Computed values

r2SCAN+rVV10//rev-vdW-DF2 predicts that the decomposition of surface-bound RuF₅ to surface-bound RuF₄ and F on Ru(0001) with 11.8 coadsorbed H atoms per nm² (1.02 nm² cell) (remark: the same calculation in rev-vdW-DF2 missed its lab check on clean surfaces' barriers) has an activation barrier from the adsorbed reactant of 0.33 eV, an energy of the transition state relative to the gas-phase reactant of -3.09 eV and an energy of the transition state less that on the clean surface, both relative to the gas of 1.43 eV.